DFT results

r²SCAN on r²SCAN+rVV10 geometries gives reacted SF4 (split into S (on Ta) and 4 × F (on Ta)) on bare cubic TaN(100), distorted (coverage 0.65 per nm²) (remark: the thin slab distorts; the surface is metastable, as it has a lower form; other products may be lower) a Φ_(surface+adsorbate) of 4.68 eV.
r²SCAN on r²SCAN+rVV10 geometries predicts that reacted NbCl5 (split into Cl4Nb (on Ir and O) and Cl (on Ir)) on Ir(111) surface with a 1/4 ML (2×2) oxygen overlayer in fcc hollow sites (at a coverage of 0.98/nm²) (remark: other products may be lower) has a Φ_(surface+adsorbate) of 6.23 eV.